## rubidium manganese iodide (Rb₂MnI₆) (Fm3̄m), (111) facet, 6.4-Å-thick slab
PBEsol results
electron affinity: 5.12 eV

## Cs3 F1 H2 (Immm), (001) facet, 13.0-Å-thick slab
PBEsol results
electron affinity: 0.74 eV

## Ag2Zn2TeO6 (C2/m), (010) surface, 13.8 Å film
N12-SX results
electron affinity: 3.40 eV

## La4N2O3 (C2/m), (010) surface, 5.5 Å film
LDA results
electron affinity: 2.47 eV

## Ag4 O5 Te1 (I4/m), (001) facet, 5.9-Å-thick slab
HSE06 results
remark: doubtful: this k-mesh is coarse for a metal
electron affinity: 4.71 eV

## Zn2SnSiAs4 (I-42m), (100) surface, 14.2 Å film
r²SCAN results
electron affinity: 4.83 eV

## NpO2F2 (R-3m), sheet, 3 layers
rVV10 results
electron affinity: 7.13 eV

## copper bismuth oxide (CuBiO₃) (P2₁/c), (001) facet, 4.2-Å-thick slab
r²SCAN results
electron affinity: 4.99 eV